Compound & Symmetry & Case & Theory & Result & experiment \\
\hline
half-Heusler ScPdBi & - & - & r2SCAN with spin-orbit coupling & valley splitting Δ$_{v}$ of the valence band edge at the r²SCAN level 0.000 meV & - \\
Mo$_{2}$CH & No. 194 & - & DFT-r2SCAN & formation enthalpy -0.08 eV per atom & - \\
Y$_{3}$MgN & No. 63 & - & r2SCAN+rVV10 & crystallographic density D$_{x}$ 4.31 g/cc; decomposition energy (negative if stable) 82 meV atom⁻¹; E$_{coh}$ per atom 4.71 eV per atom; electronic DOS g(E$_{F}$) 0.71 per eV per atom & - \\
LaAl3Br12 & P3121 & - & DFT-HSE06 & calculated min. direct gap 4.85 eV & - \\
Na2BaSnS4 & I-42d & - & DFT-r2SCAN & formation enthalpy -1.41 eV per atom & - \\
Y2CF2 & P-3m1 & - & r2SCAN+D4 & crystallographic density D$_{x}$ 5.18 g/cc; decomposition energy (negative if stable) -108 meV atom⁻¹ & - \\
Li2BaSiS4 & I-42m & temperature: 300 & Boltzmann equation in r2SCAN & average lattice thermal conductivity at 300 K (r2SCAN) 3.16 W/m·K; minimum principal component of κ$_{ph}$(300 K) from the BTE at the r²SCAN level 2.96 W/m·K; κ$_{L}$,max/κ$_{L}$,min at 300 K (r2SCAN, BTE) 1.10; mean relative phonon linewidth at 300 K (BTE, r2SCAN) 2.6 %; fraction of the phonon thermal conductivity carried by interband tunneling at 300 K (r2SCAN BTE) 5 % & - \\
PbCl$_{2}$ & No. 225 & - & DFT-r2SCAN & clamped-ion permittivity ε$_{∞}$ computed with the r2SCAN functional 4.29 & PbCl2 (Pnma): electronic permittivity = 4.5 (square of refractive index) \\